{"formula": "low-density amorphous structure of InGaZnO4 at 4.75 grams per cubic centimetre", "case": "In atom (bonded to 5 O and 1 H; to 5 O without the defect; 2.25 Å from the defect) at an O vacancy holding one H (charge +1; as H on metal; the missing O was bonded to 2 Ga and 1 Zn; nearest metals Zn at 2.0 Å, Ga at 2.5 Å, Ga at 3.3 Å, In at 3.6 Å and In at 3.7 Å)", "xc": "r²SCAN", "remark": "not checked against measurements; a learned potential made the glass; includes a lasting rearrangement of the glass; without the cell's charged background, about 0.2 eV higher per unit of positive charge; with the core hole its sign may differ", "In 1s binding energy shift in the initial-state approximation, relative to the In mean in the pristine film [eV]": 0.19, "initial-state In 1s core-level binding energy shift relative to the same atom in the defect-free structure [eV]": -0.53}